PBEsol on HSE06 geometries predicts that a substitutional Fe impurity at the Si site in beta-silicon nitride (charge 0, spin 2, about Cs symmetry, nucleus: N with 2 Si at 1.73 to 1.74 Å and 1 Fe at 1.81 Å, 1.81 Å from the atom with the most spin) (remark: the ground state is unsure; the sign means little, as η is near 1) has a quadrupole coupling eQVzz/h of ¹⁴N of 2.16 MHz.

r2SCAN on HSE06 geometries predicts that a Co interstitial in wurtzite gallium nitride (space group P6_3mc, no. 186) (charge +1, spin 1, about C3v symmetry, nucleus: N with 4 Ga at 1.96 to 2.00 Å, 2.41 Å from the atom with the most spin, mean of 3 alike) has a quadrupole coupling eQVzz/h of ¹⁴N of -0.45 MHz and a net spin on the atom (in its Voronoi cell) of 0.038 electrons.